Calculated properties

hydrogen interstitial in low-density a-InGaZnO4 with a density of 5.53 g cm⁻³, 168-atom sample no. 2, Fermi level at the conduction band minimum, against ½H2 by DD-PBE0 (remark: a learned potential made the glass; not checked against measurements; includes a lasting rearrangement of the glass) -> minimum E_form over sites (q = -1, hydroxyl next to 2 trapped electrons) -0.25 eV